Calculated properties

1. pyrrole adsorbed on Si(111), with one H on each top Si atom, coverage 0.87 per nm², intact: r²SCAN+rVV10 deformation energy of the surface 0.01 eV, deformation energy of the adsorbate 0.00 eV, interaction energy of the deformed adsorbate and surface -0.33 eV, nonlocal dispersion term of the adsorption energy -0.21 eV
2. β-Ga2O3 (C2/m) with Se on 4.17% of the Ga sites (1.6×10²¹ cm⁻³), periodic array of neutral dopants, site beside 4 O, at the undoped r2SCAN lattice, site symmetry m, no spin-orbit coupling: HSE06 on r²SCAN geometries (remark: not checked against measurements; another form is close in energy, and other methods may prefer it) mean energy of the majority-spin Se p level in the conduction band (above the valence band edge) 5.98 eV, bottom of the majority-spin Se p level in the conduction band (above the valence band edge) 5.58 eV, top of the majority-spin Se p level in the conduction band (above the valence band edge) 6.27 eV, filling of the majority-spin Se p level in the conduction band 0.0 %, share on Se of the majority-spin Se p level in the conduction band 41 %
3. (Y, P) co-doped rutile TiO₂ with 1 Y and 1 P on Ti sites in 16 formula units, most stable configuration found, cell and ions fully relaxed, P1 symmetry, ideal rutile axes (a ≤ b): r²SCAN+rVV10 (remark: not checked against measurements; the rutile cell can't hold a distortion that may lower it) lattice constant a 4.633 Å, lattice constant b 4.654 Å, lattice constant c 2.973 Å, volume per formula unit 32.05 Å³, largest deviation of a cell angle from 90° 0.7 degrees
4. wurtzite GaN co-doped with Be (25% of cation sites) and Sn (25% of cation sites), zero stress, single Ga₂₄Be₁₂Sn₁₂N₄₈ SQS, homogeneous polarization switching via the nonpolar h-BN-like phase: r²SCAN+rVV10 mean travel of the anions relative to the cations 1.254 Å, effective charge of an anion over its travel -2.96 e
5. clean W(110), surface W atom (bonded to H and 10 W, and to C of the adsorbate; level with the adsorbate-free surface's top heavy atom; one of 2 alike) beside the adsorbed product of the step NMe2* → MeN=CH2* + H* (earlier: NMe2 is adsorbed alone), 0.88 nm⁻² coverage: r²SCAN ΔSCF on r²SCAN+rVV10 geometries (remark: its lab check passed, but had no case like this; the product may have lower forms) core-level W 4f7/2 binding energy (from the Fermi level, calibrated to one measured line) 31.27 eV, core-level W 4f7/2 binding-energy shift (relative to the substrate's own line) -0.12 eV, initial-state part of the W 4f7/2 shift (relative to the substrate's own line) 0.00 eV, final-state (screening) part of the W 4f7/2 shift (relative to the substrate's own line) -0.12 eV
6. Mg_i in a-SiOCN:H (11% H), charge state +2, EF at midgap, averaged over the lowest-energy site of each cell: r²SCAN+rVV10 on r²SCAN geometries (remark: not checked against measurements; the glass is a bond-switching model) solution energy (against bulk Mg) 0.41 eV, solution energy (against a free Mg atom) -1.40 eV
7. hexagonal GaN, defect pair of a Be substitutional on Ga and a F substitutional on N, charge -1, atom: F with 1 Be at 1.63 Å and 1 Ga at 1.97 Å, part of the defect: PBEsol ΔSCF on r²SCAN geometries (remark: such values missed their lab check, which had only other elements) core-level F 1s binding-energy shift (relative to F on N's site at charge +2) -2.37 eV
8. clean Ta(110), ordered monolayer of the alcohol C18H38O (R-OH → RO* + ½ H2, R = octadecyl), grafting density 3.72 molecules/nm², 2 per simulation cell: optB88-vdW on rev-vdW-DF2 geometries (remark: this kind of calculation missed its lab check; such changes were mostly too negative; noisy by about 0.05 eV) change in work function on coating -2.11 eV
9. gaseous CoH(PF3)3: PBE0-D3(BJ)//ωB97X-D3(BJ) energy of the triplet relative to the singlet 16.3 kJ/mol
10. O_i near the SiO₂/Al₀.₂₅Ga₀.₇₅N interface, both polar faces of Al₀.₂₅Ga₀.₇₅N, 0.5 Å into the amorphous SiO2 from interface 2, the N face, (000-1), of Al0.25Ga0.75N against SiO2, bonded to 1 Ga + 1 Si at charge +2, bonded to 1 Ga + 1 Si at charge -2: HSE06 (remark: one site in one model; a metastable level; the defect moves or rebonds away from this site; its depth differs with its charge; this method missed its lab check; includes rebonding) mass-weighted displacement ΔQ between the charge states (0/-1) 13.6 amu^½ Å
11. bare (001) surface of monoclinic HfO₂, surface Hf atom (bonded to 4 O, and to 2 F of the adsorbate; 0.9 Å below the adsorbate-free surface's top heavy atom) beside reacted NF3 (split into N (on O) and 3 × F (on Hf)), 0.95 nm⁻² coverage: r²SCAN on r²SCAN+rVV10 geometries (remark: the surface is metastable, as it has a lower form; other products may be lower) Bader charge of Hf (ground state) 2.65 e, Bader charge of Hf (with the core hole, counting its charge) 2.82 e
12. V(N(CH₃)₂)4(g) + H(g) → V(CH₃NCH₂)(N(CH₃)₂)3(g) + H₂(g): ωB97M-V//ωB97X-D3(BJ) (remark: this method missed its lab check on activation energies) activation enthalpy at 298 K (from separated reactants, triplet path) 8.8 kJ/mol
13. gaseous RuF(CO)2, name: dicarbonylfluororuthenium: binary-encounter-Bethe (BEB) theory on G0W0 levels//ωB97X-D3(BJ) (remark: not checked against measurements) peak total electron-impact ionization cross section 12.6 Å², electron energy at the peak of the ionization cross section 93 eV
14. amorphous-phase GeSe₂, one CO2 molecule, at the minimum-energy site of one simulation cell, centre 3.47 Å from the closest atom of the guest-free glass, closest contact O···Se = 3.31 Å: PBE0-D3(BJ) on r²SCAN+rVV10 geometries (remark: not checked against measurements; a learned potential made the glass) solution energy (from the free gas, negative if bound) -0.46 eV
15. w-AlN, defect pair of a Be substitutional on Al and a C substitutional on N, charge -1, spin 1/2, about C3v symmetry, nucleus: C with 3 Al at 1.90 Å, part of the defect and with the most spin: HSE06 principal ¹³C hyperfine value (smallest in size) -18.6 MHz, principal ¹³C hyperfine value (middle in size) -18.6 MHz, principal ¹³C hyperfine value (largest in size) 149 MHz, core-polarization part of the isotropic ¹³C hyperfine coupling -61.9 MHz
16. zincite (OZn), Pb substitutional on Zn, total spin moment of 0 μB in the +2 charge state and 1 μB in the +1 charge state: DD-r²SCAN (remark: from an extrapolated curve; such barriers missed their lab check, and real ones can be far lower) classical capture barrier from the configuration-coordinate curves (electron capture at charge +2) 0.33 eV
17. oxygen interstitial near the heterointerface of an amorphous Al₂O₃ film on amorphous SiO₂, 3.4 Å from interface 1 on the a-Al₂O₃ side, q = +1: 1 O + 1 Si neighbours, q = -2: 2 Si neighbours: HISS (remark: one site in one model; a metastable level in HSE06; the defect moves or rebonds away from this site; its depth differs with its charge; the same calculation in HSE06 missed its lab check) transition level above valence band of amorphous Al2O3 (0/-1) 3.49 eV
18. α-quartz SiO2(10-10) with 7.6 vicinal silanols per nm², after adsorbing 1.5 HF per nm², 1.31 nm² cell: HSE06//r²SCAN+rVV10 highest occupied level of the slab's upper half (relative to vacuum) -9.22 eV, lowest unoccupied level of the slab's upper half (relative to vacuum) -1.42 eV
19. reaction Ir(EtCp)(chd)* → Ir(cyclo[C(CHCH3)CHCHCHCH])(chd)* + H* on Ir(211) precovered with 7.7 NH per nm², 1.82 nm² cell, chd: 1,3-cyclohexadiene: RPBE//rev-vdW-DF2 energy of the transition state relative to the gas-phase reactant 3.23 eV
20. In₂O₃ with an amorphous structure, In atom (bonded to 5 O; to 6 O without the defect; 2.48 Å from the defect) at an O vacancy (charge +2; the missing O was bonded to 4 In; nearest metals In at 2.5 Å, In at 2.5 Å, In at 2.5 Å, In at 2.7 Å and In at 3.5 Å): HSE06 on r²SCAN geometries (remark: such values missed their lab check, which had only other elements; a learned potential made the glass) quadrupole coupling C_Q of ¹¹⁵In 260 MHz
21. a-In–Ga–Zn–O with cation ratio In:Ga:Zn = 2:3:1, O atom (neighbours Ga at 1.83 Å (which has 4 O), Ga at 1.84 Å (4 O), Zn at 2.35 Å (5 O), In at 2.37 Å (6 O)), sample 1, generated by quenching, no defect introduced, smeared by 1 eV, energy axis anchored to the peak position measured for ZnO: r²SCAN with a full core hole (remark: not checked against measurements; a learned potential made the glass) peak cross-section of the O K-edge absorption (1st of 3 peaks) 1.10 Mb, peak cross-section of the O K-edge absorption (2nd of 3 peaks) 1.04 Mb, peak cross-section of the O K-edge absorption (3rd of 3 peaks) 0.65 Mb
22. the reaction Rh(C2H4)2(Cp)* → Rh(C2H4)2* + (Cp)* on Rh(111) precovered with 3.8 NH per nm², 1.57 nm² cell: harmonic transition-state theory on optB88-vdW//rev-vdW-DF2 (remark: the same calculation in rev-vdW-DF2 missed its lab check on clean surfaces' barriers; any barrier to entering the layer is left out; only an estimate, as no saddle converged; may be too fast, as any rise to the separated fragments isn't counted) log10 of the reaction probability per collision from the gas (300 °C, if the layer doesn't block it) -4.3
23. amorphous Ga-Zn oxide (Ga:Zn = 2:1), 11 non-hydroxyl O atoms (those within 4 Å of the defect) at interstitial H (charge -1; as a hydroxyl; nearest metals Ga at 2.3 Å, Zn at 2.5 Å, Ga at 2.7 Å, Zn at 2.8 Å and Ga at 2.9 Å): r²SCAN (remark: not checked against measurements; a learned potential made the glass; metals trap two of the electrons; without the cell's charged background, about 0.2 eV higher per unit of positive charge) mean initial-state O 1s binding-energy shift (relative to the same atoms without the defect) 0.00 eV
24. Al₃Ru₂ (I4/mmm, no. 139), Ar diffusing interstitially: RPBE on rescaled r²SCAN geometries (remark: not checked against measurements; the small cell strains the interstitial, raising its energy; the small cell strains the saddle, raising its energy; a lower path may have been missed) migration barrier for diffusion within the (001) plane (without zero-point energy) 0.45 eV, migration barrier for diffusion within the (001) plane (with zero-point energy from r2SCAN) 0.45 eV